trigonal CaZnO2 in P3m1, trigonal, neutral O-site vacancy (site 5 of 6), supercell of 36 atoms by HSE06@PBE -> theoretical largest energy gap near the Fermi level 1.899 eV, theoretical ε(lowest unoccupied) − ε(highest occupied) 1.633 eV
B20 manganese silicide in P2_13, cubic by r2SCAN meta-GGA -> magnetic moment 1.0 Bohr magnetons per atom; vs experiment: saturation moment per atom 0.2 μB (magnetization measurement)
Fe2P-type Pt2Ge (10-10), 5.9 Å thick film by GGA-PBEsol -> electronic DOS in a window of about ±0.2 eV centered on the Fermi energy 0.436 states/eV per atom
monoclinic HfNiSi4 in C2/m, monoclinic by GGA-PBE -> electronic DOS in a window of about ±0.4 eV centered on the Fermi energy 0.318 states/eV per atom
CaCo2As2 in I4/mmm, (101) surface, 3.7 Å film by GGA-PBEsol -> γ_surf 1.2 J/m²
trigonal Mg3ZnSiGeO8 in P3m1, trigonal by MACE-MPA-0+D3(BJ) (machine-learned potential) -> K0 114 GPa
monoclinic Cu4In3AlO8 in P2/m, monoclinic by GGA-PBEsol (remark: doubtful) -> static dielectric constant κ 9
4H hexagonal metallic silver (0001), 7.0 Å thick film by r2SCAN meta-GGA (remark: doubtful) -> electron work function 4.4 eV; vs experiment: Ag (fcc, Fm-3m): work function 4.3 eV
monoclinic Pb3S2Se in C2/m, monoclinic by GGA-PBEsol -> theoretical band gap 0.4 eV
trigonal Mg4S3Te in P3m1, trigonal, Cl at the S position (site 3 of 3), doped with 16.7% chlorine by GGA-PBEsol (remark: doubtful) -> net μ_spin per cell 0.224 μ_B, largest local magnetic moment (spin contribution) 0.027 μ_B
cubic calcium dichloride (110) in Fm-3m, cubic, 11.7 Å thick film by GGA-PBEsol -> theoretical band gap 4.4 eV; vs experiment: bulk CaCl2 (Pnnm): band gap 10.5 eV (single crystal, XPS and quantum yield)
monoclinic BiSbTe3 in C2/m, monoclinic, free-standing 2D crystal, 1L by HSE06@PBE -> ionization potential (IP) 5.3 eV